compound & space group & case & theory & remark & result \\
\hline
ordered Zr0.5Ti0.5Si & Pmn2_1, orthorhombic & at 7.5 GPa & r2SCAN+rVV10 & - & density of states within about 0.2 eV of the Fermi energy 0.263 states/eV per atom \\
EuPbSeTe & R3m & - & PBEsol & - & mean atomic volume 31 Å³ per atom \\
PbMgSSe & R3m, rhombohedral & at 6 GPa & RPBE & - & mean atomic volume 26 Å³ per atom \\
MgCd2ZnO4 & Pm, monoclinic & ε_biax = +1.6% in the (100) plane, all other strains zero & PBE+D4 & - & direction-averaged hole mass mh (harmonic mean) 0.367 m_0 \\
β-Sn & I41/amd & -1.5% biaxial strain in the (001) plane & CHGNet 0.3.0 (machine-learned potential) & - & energy difference ΔE with respect to the unstrained lattice 0.826 meV per atom; mean in-plane stress (negative in compression) -0.309 GPa \\
hexagonal YAlO3 & - & - & TPSS & - & computed lowest direct bandgap 4.215 eV \\
GaN & P63/mmc & - & LDA & - & E − EWZ 584.4 meV per atom \\
Ni2AsBi & P-6m2, hexagonal & biaxially strained by -1.5% in the (0001) plane & PBEsol & - & density of states within about 0.2 eV of the Fermi energy 0.571 states/eV per atom; mean Fermi speed 5.822 10⁵ m/s; energy difference ΔE with respect to the unstrained lattice 2.608 meV per atom; mean in-plane stress (negative in compression) -1.650 GPa \\
Ba2ZrTiO6 & P4/mmm, tetragonal & - & optB88-vdW & doubtful & direction-averaged hole mass mh (harmonic mean) 1.285 m_0 \\
ScPb2NbO6 & Amm2, orthorhombic & biaxially strained by -3% in the (100) plane & MACE-MPA-0 (machine-learned potential) & - & mean atomic volume 14 Å³ per atom \\
PbSnTe2 & R-3m, rhombohedral & - & PBEsol & - & K0 46 GPa \\
ordered Cd0.5Hg0.5Te & P-6m2, hexagonal & at 1 GPa & LDA & doubtful & density of states within about 0.2 eV of the Fermi energy 0.271 states/eV per atom \\
BaSrHf2O6 & P4/mmm & - & PBE & doubtful: it includes the strain energy of another functional's geometry & enthalpy of formation -3.3 eV per atom \\
ordered Sn0.25Ge0.75C & P3m1, trigonal & - & PBEsol & - & volumetric mass density 6.203 g/cm^3; average nearest-neighbor distance 1.990 angstrom; unit-cell parameter a 3.308 angstrom; unit-cell edge length c 10.87 angstrom; mean Ge-site bond distance (CN = 4) 2.003 angstrom \\
Ti3GaO6 & R3 & - & PBEsol & - & unit-cell parameter a 5.055 angstrom; unit-cell edge length c 13.79 angstrom; volumetric mass density 5.049 g/cm^3; average nearest-neighbor distance 1.959 angstrom \\
Sc2Hf2Co4Ge7 & I4/mmm, tetragonal & - & PBE & - & enthalpy of formation -0.6 eV per atom \\
CuAlS2 & Amm2 & - & WC & - & density of states within about 0.2 eV of the Fermi energy 0.166 states/eV per atom; mean Fermi speed 8.542 10⁵ m/s \\
Mg4As2O9 & P-3 & P-3 order with 67% unlike pairs & r²SCAN & - & electron band mass 0.39 m_0 \\
Ga2Al2PAs3 & Amm2, orthorhombic & - & HSE06 & - & computed bandgap 1.9 eV \\
Nb2O5 & P2/m, monoclinic & - & PBEsol & - & total energy with respect to the Pmmn structure 12.72 meV per atom \\
SnGeS2Se2 & Pm & +1.6% uniaxial strain along [001] & PET-OMAD-S+D3(BJ) (machine-learned potential) & - & energy difference ΔE with respect to the unstrained lattice 1.708 meV per atom; applied uniaxial stress (σ > 0 for tension) 1.609 GPa \\
InGaNAs & Pmm2, orthorhombic & - & PET-OMat-S (machine-learned potential) & - & mean atomic volume 19 Å³ per atom \\
ScAlN2 & Pna21 & - & PBE & - & enthalpy of formation -1.5 eV per atom \\
WSnMo2S8 & P-6m2 & - & rev-vdW-DF2 & - & computed bandgap 0.0 eV \\